Simulation summary

| crystal | symmetry | case | theory | remark | result |
|---|---|---|---|---|---|
| (100)-oriented Al2Ti surface | Pmmn | 6.2 Å slab | r2SCAN+rVV10 | - | density of electronic states g(E) within roughly 0.2 eV on either side of the Fermi level 0.736 states/eV per atom |
| HfCoFeSi2 | I-4m2 | - | BLYP | - | density of electronic states g(E) within roughly 0.2 eV on either side of the Fermi level 0.509 states/eV per atom |
| Ba8Au2P | C2/m | (110) surface, 15.9 Å film | GGA-PBEsol | - | density of electronic states g(E) within roughly 0.2 eV on either side of the Fermi level 1.110 states/eV per atom |
| Al5Co2Rh2Ru | Cm | - | r²SCAN | - | density of electronic states g(E) within roughly 0.2 eV on either side of the Fermi level 0.174 states/eV per atom |
| NiCu | I41/amd | (001) surface, 15.7 Å film | r²SCAN | - | density of electronic states g(E) within roughly 0.2 eV on either side of the Fermi level 1.007 states/eV per atom; spin polarization near E_F -60.73 %; maximum atom-resolved spin moment 0.650 μ_B |
| (10-10)-oriented Ni2CoFe surface | P-3m1 | 6.4 Å slab | HSE06 | - | density of electronic states g(E) within roughly 0.2 eV on either side of the Fermi level 0.297 states/eV per atom; spin polarization near E_F -27.56 %; maximum atom-resolved spin moment 3.272 μ_B |
| ZrPdSn | P63/mmc | (10-10) surface, 12.1 Å film | HSE06 | - | density of electronic states g(E) within roughly 0.2 eV on either side of the Fermi level 0.578 states/eV per atom |
| ZnAg3Y4 | P4/mmm | - | GGA-PBEsol | - | density of electronic states g(E) within roughly 0.2 eV on either side of the Fermi level 0.710 states/eV per atom |
| (100)-oriented Cu2Y2Mg surface | P4/mbm | 7.6 Å slab | HISS+SOC | doubtful | density of electronic states g(E) within roughly 0.2 eV on either side of the Fermi level 0.648 states/eV per atom |
| (10-10)-oriented Ga2Mn2Si surface | P-3m1 | 10.4 Å slab | HSE06 | - | density of electronic states g(E) within roughly 0.2 eV on either side of the Fermi level 0.278 states/eV per atom; spin polarization near E_F -1.00 %; maximum atom-resolved spin moment 4.040 μ_B |
| CoIr4 | - | (0001) slab, thickness ≈ 11 Å, indexed as {111} in the underlying cubic cell | GGA-PBEsol | - | density of electronic states g(E) within roughly 0.2 eV on either side of the Fermi level 1.247 states/eV per atom; spin polarization near E_F -10.77 %; maximum atom-resolved spin moment 1.495 μ_B |
| (10-10)-oriented Ni5Pd surface | P-3m1 | 11.0 Å slab | GGA-PBEsol | - | density of electronic states g(E) within roughly 0.2 eV on either side of the Fermi level 1.657 states/eV per atom; spin polarization near E_F -76.42 %; maximum atom-resolved spin moment 0.829 μ_B |
| (110)-oriented ScMg5Ca4 surface | P4/mmm | 8.0 Å slab | r²SCAN | - | density of electronic states g(E) within roughly 0.2 eV on either side of the Fermi level 1.012 states/eV per atom |
| (10-10)-oriented In3Ca4 surface | R-3 | 8.3 Å slab | GGA-PBEsol | - | density of electronic states g(E) within roughly 0.2 eV on either side of the Fermi level 0.714 states/eV per atom |
| AuTa3 | P4/mmm | - | HSE06 | - | density of electronic states g(E) within roughly 0.2 eV on either side of the Fermi level 0.641 states/eV per atom; avg. Fermi velocity v_F 4.790 10⁵ m/s |
| AgCu3In | P-1 | (001) surface, 6.1 Å film | N12 | doubtful | density of electronic states g(E) within roughly 0.2 eV on either side of the Fermi level 0.375 states/eV per atom |
| Co5Mn | P4/mmm | - | GGA-PBEsol | doubtful | density of electronic states g(E) within roughly 0.2 eV on either side of the Fermi level 1.420 states/eV per atom; spin polarization near E_F -31.17 %; G_Hill 130.7 GPa; Hill Young's modulus E_H 331.7 GPa; single-crystal elastic constant C11 459.4 GPa; single-crystal elastic constant C12 72.86 GPa |
| (110)-oriented Sn4Rh surface | Ccce | 5.5 Å slab | GGA-PBEsol | - | density of electronic states g(E) within roughly 0.2 eV on either side of the Fermi level 0.485 states/eV per atom |
| Pt | Fm-3m | - | HSE06 | - | density of electronic states g(E) within roughly 0.2 eV on either side of the Fermi level 1.425 states/eV per atom; avg. Fermi velocity v_F 5.042 10⁵ m/s |
| Sc3CuO | Cmcm | (110) surface, 6.3 Å film | r²SCAN | - | density of electronic states g(E) within roughly 0.2 eV on either side of the Fermi level 0.811 states/eV per atom |
| Au5Zn2Al2 | C2/m | (001) surface, 20.7 Å film | GGA-PBEsol | - | density of electronic states g(E) within roughly 0.2 eV on either side of the Fermi level 0.253 states/eV per atom |
| Rh2Ti | - | (010) slab, t ≈ 12 Å, outermost Ti atoms replaced with Mn | HSE06 | - | density of electronic states g(E) within roughly 0.2 eV on either side of the Fermi level 0.655 states/eV per atom; spin polarization near E_F -1.39 %; maximum atom-resolved spin moment 4.425 μ_B |
| TaAs2 | I4/mmm | - | r²SCAN | - | density of electronic states g(E) within roughly 0.2 eV on either side of the Fermi level 0.427 states/eV per atom; avg. Fermi velocity v_F 9.284 10⁵ m/s |
| (100)-oriented In2Nb5 surface | C2/m | 5.0 Å slab | GAM | doubtful | density of electronic states g(E) within roughly 0.2 eV on either side of the Fermi level 1.255 states/eV per atom |
| (10-11)-oriented In2Ta3Se6 surface | R32 | 5.0 Å slab | vdW-DF3-opt1 | - | density of electronic states g(E) within roughly 0.2 eV on either side of the Fermi level 0.368 states/eV per atom |
| (100)-oriented Cu4Pt3 surface | I4/mmm | 4.1 Å slab | HSE06 | - | density of electronic states g(E) within roughly 0.2 eV on either side of the Fermi level 0.473 states/eV per atom |
| Co3CuAl2 | P4mm | (110) surface, 5.9 Å film | HISS | - | density of electronic states g(E) within roughly 0.2 eV on either side of the Fermi level 0.193 states/eV per atom; spin polarization near E_F 39.17 %; maximum atom-resolved spin moment 1.828 μ_B |
| (10-10)-oriented MnSc6As2 surface | P-62m | 18.7 Å slab | LDA | - | density of electronic states g(E) within roughly 0.2 eV on either side of the Fermi level 0.836 states/eV per atom |
| Ba2Pt6GeAs | R-3m | (11-20) surface, 10.0 Å film | HSEsol | - | density of electronic states g(E) within roughly 0.2 eV on either side of the Fermi level 0.254 states/eV per atom |
| (001)-oriented CrB-type SrGe surface | Cmcm | 18.6 Å slab | GGA-PBEsol | - | density of electronic states g(E) within roughly 0.2 eV on either side of the Fermi level 0.260 states/eV per atom |
| (110)-oriented RuMnNbTi surface | P4mm | 19.3 Å slab | GGA-PBEsol | - | density of electronic states g(E) within roughly 0.2 eV on either side of the Fermi level 0.527 states/eV per atom |
| Mo2TaTi | Cmcm | - | rev-vdW-DF2 | - | density of electronic states g(E) within roughly 0.2 eV on either side of the Fermi level 1.272 states/eV per atom |